First-principles data

When interstitial Au (Au_i) diffusion in bulk 2H-S2W (1+ charge state) is calculated with HSE (remark: r2SCAN's barrier changed by -0.10 eV from the smaller supercell to the larger, so it may not be converged in the cell's size; this method missed its lab check), the migration barrier (within the (0 0 1) plane) is 0.27 eV.

When interstitial Co (Co_i) diffusion in fluorite-type CaF2 (1+ charge state, unpaired electrons: 2) is calculated with HSE (remark: r2SCAN's value in the smaller cell, where this and the later corrections are taken, differs from the larger cell's by 0.27 eV; this method missed its lab check), the migration barrier (in all three dimensions) is 1.82 eV.

We ran CCSD(T) embedded in RPA+ on interstitial Pt (Pt_i) diffusion in bixbyite In2O3 (2+ charge state) (remark: r2SCAN's barrier changed by +0.32 eV from the smaller supercell to the larger, so it may not be converged in the cell's size; r2SCAN's value in the smaller cell, where this and the later corrections are taken, differs from the larger cell's by 0.32 eV; In earlier runs, with structures that HSE06 relaxed itself, its barrier was 1.31 eV, so r2SCAN's may not suit this or the later methods; The program warned of embedding_open_shell_cut; this method missed its lab check) and found that its migration barrier (in all three dimensions) is 1.29 eV.

When interstitial Al (Al_i) diffusion in ordered AlSb0.5As0.5 (space group P-4m2) (ion charge: 3, path: the easiest) is calculated with HSE06 on a learned potential's paths, the migration barrier is 0.53 eV.

We ran HSE on vacancy-mediated Zn diffusion on the Y sublattice in bixbyite O3Y2 (4- charge state) (remark: The guest and the vacancy have formal charges of one sign, so they may repel, and be kept together only by the definition; this method missed its lab check) and found that its migration barrier (in all three dimensions) is 2.51 eV.

We ran HSE06 on a learned potential's paths on vacancy-mediated Ba self-diffusion in Ba2HfO4 (space group Pbam) (ion charge: 2, path: the easiest) and found that its migration barrier is 0.42 eV.

When interstitial Zn (Zn_i) diffusion in wurtzite BeO (space group P63mc) (neutral charge state) is calculated with r²SCAN, the migration barrier (within the (0 0 1) plane) is 1.32 eV and the upper bound on the migration barrier (in all three dimensions) is 2.00 eV.

When Al migration by the interstitial mechanism in La2O3 (hexagonal, charge +1) is calculated with HSE (remark: The lowest form's or the saddle's largest moves, in the smaller cell and then in HSE06, add up to over 0.8 Å, so HSE06's value is less sure; this method missed its lab check), the migration barrier (within the (0 0 1) plane) is 0.97 eV.

We ran r²SCAN on Ru migration by the interstitial mechanism in SnO2 (space group P42/mnm) (rutile, charge +2) (remark: At the highest saddle the closed shell isn't the lowest electronic state; If the spin changes on the way, to 2 unpaired electrons, the barrier in r2SCAN could be as low as 1.88 eV) and found that its migration barrier (in all three dimensions) is 2.59 eV.

When interstitial Ni (Ni_i) diffusion in rhombohedral FOY (space group R-3m) (2+ charge state, unpaired electrons: 2) is calculated with HSE (remark: In r2SCAN the search met a form with two or more host atoms on other elements' sites, 2.5 eV under the path's top), the migration barrier (within the (0 0 1) plane) is 2.76 eV.

When interstitial H (H_i) diffusion in zinc-blende AlAs (1+ charge state) is calculated with CCSD(T) embedded in RPA+, the migration barrier (in all three dimensions) is 0.59 eV.

When Al migration by the vacancy mechanism in GaAl3Sb4 (space group P-43m) (charge: 3, path: the easiest) is calculated with HSE06 on a learned potential's paths, the migration barrier is 1.76 eV.

When Pt migration by the interstitial mechanism in ZnO (wurtzite, charge 0) is calculated with RPA+ on r²SCAN's orbitals (remark: this method missed its lab check), the migration barrier (within the (0 0 1) plane) is 1.29 eV.

When interstitial Zr (Zr_i) diffusion in monoclinic HfO2 (4+ charge state) is calculated with RPA+ on r²SCAN's orbitals (remark: this method missed its lab check), the migration barrier (along [1 0 0]) is 2.43 eV.

When Cr migration by the interstitial mechanism in BN (zinc-blende, charge +2, unpaired electrons: 2) is calculated with r²SCAN (remark: this method missed its lab check), the migration barrier (in all three dimensions) is 2.30 eV.

When interstitial Cs (Cs_i) diffusion in Cs2O4U (space group I4/mmm) (ion charge: 1, path: the easiest) is calculated with HSE06 on a learned potential's paths, the migration barrier is 0.09 eV.